Simulation summary

hexagonal V₂AlC (0001) covered by B2 HoMg (110) | r²SCAN+rVV10 | ideal work of separation (W_sep): 3.23 J/m2 | shortest nearest-neighbor distance across the interface: 2.73 angstrom | Φ(HoMg) − Φ(V₂AlC): -1.06 eV
Pnma Nb2C(201) on P-3m1 HfS2(0001) | r²SCAN+rVV10 | shortest nearest-neighbor distance across the interface: 2.39 angstrom | interface dipole: -1.27 eV
tetragonal Ba₃In₂O₆ (001)/orthorhombic SrN₆ (001) stack | r²SCAN+rVV10 with HSE06 band edges | valence band offset ΔEv (positive if lower in SrN₆): 1.24 eV | conduction band offset ΔEc (positive if lower in SrN₆): -1.56 eV
Nb₆C₅–O-terminated diamond (001) interface | r2SCAN meta-GGA | areal energy density of the interface: -1.66 J/m2
bcc Mo (100) covered by rhombohedral Al₂O₃ (011̄2) | r²SCAN+rVV10 (remark: an idealized interface; this method failed its lab check) | high-frequency (clamped-ion) inverse interface capacitance: -1.1 m²/F | interface contribution to EOT (frozen ions): -0.4 angstrom
rhombohedral BaTiF₆ (101̄0) covered by monoclinic Nb₂Se₃ (101̄) | r²SCAN+rVV10 (remark: this method failed a lab check: work of separation) | ideal work of separation (W_sep): 0.29 J/m2
Ru₃Mo electrode on HfO₂ | r2SCAN meta-GGA (remark: a learned potential made the glass) | vacuum work function of the electrode cleaved from the insulator: 4.283 eV | work per unit area to separate the interface without relaxation: 2.442 J/m2
rhombohedral PrAlO₃ (011̄2) covered by orthorhombic RuB₂ (110) | r²SCAN+rVV10 | shortest nearest-neighbor distance across the interface: 1.38 angstrom
Lu₃Si₅–Si (111) interface, with Ge segregated at the interface | r2SCAN meta-GGA | areal energy density of the interface: 0.26 J/m2
ScB₂–α-Ga₂O₃ (0001) interface | r²SCAN with HSE06 band edges (remark: this method failed its lab check) | Schottky barrier height for electrons: 0.48 eV | Schottky barrier height for holes: 4.15 eV
cubic AlP (110) covered by fcc Al (110) | r²SCAN+rVV10 (remark: this method failed a lab check: work of separation) | ideal work of separation (W_sep): 1.09 J/m2
trigonal Hf₂N₂S (0001) covered by hexagonal MoTe₂ (0001) | r²SCAN+rVV10 | ideal work of separation (W_sep): 0.60 J/m2 | shortest nearest-neighbor distance across the interface: 3.21 angstrom | interface dipole: -0.97 eV